## post-reaction complex of the ligand exchange TaH2I3 + AlH3 → TaH3I2 + AlH2I in the gas phase, calculated as a singlet
ωB97X-D3(BJ) results
Ta–I distance (bond broken in the reaction): 4.56 Å
bond order (Mayer) of the Ta–I bond broken on going from reactants to products: 0.03
Al–H distance (bond broken in the reaction): 2.29 Å
bond order (Mayer) of the Al–H bond broken on going from reactants to products: 0.07
Ta-H internuclear distance for the bond formed in going from reactants to products: 1.75 Å
Ta-H MBO (bond formed on reaction): 0.92